HSE06 predicts that SnSi4Ge5 (I-4m2) (-3.6% biaxial strain in the (001) plane, other dimensions held) (remark: doubtful: the step to a band edge, which was taken from another method's bands, may not hold here) has a calculated E_gap of 0.69 eV.